Computed values

At the PBE level, the InAlN$_{2}$(11$\bar{2}$0) surface (P3m1, No. 156) (8.3 Å thick) shows an electron affinity of 4.33 eV. According to PBEsol, the (001) surface of ZnWO4 (P2/c) (7.4 Å film) has an electron affinity of 5.56 eV. According to PBE, the (010) surface of Lu2YN3 (Immm) (4.8 Å film) has an electron affinity of 2.32 eV. According to r2SCAN+D3(BJ), the (101) face of bismuth oxysulfide (Bi$_{2}$O$_{2}$S) (I4/mmm, No. 139) (3.6 Å thick) has an electron affinity of 3.18 eV. At the PBE level, the HgTeWO$_{6}$(100) surface (P$\bar{4}$2$_{1}$m, No. 113) (8.0 Å thick) shows an electron affinity of 5.22 eV. According to PBE0@PBE, a nanosheet of tungsten dioxide (WO$_{2}$) (P6$_{3}$/mmc, No. 194) (2 ML) has an electron affinity of 4.32 eV. At the PBEsol level, a nanosheet of indium monotelluride (InTe) (P$\bar{6}$m2, No. 187) (1L) shows an electron affinity of 3.95 eV. According to LDA, the Zr$_{2}$VN$_{3}$(10$\bar{1}$0) surface (P$\bar{3}$m1, No. 164) (5.4 Å thick) (remark: doubtful) has an electron affinity of 3.53 eV.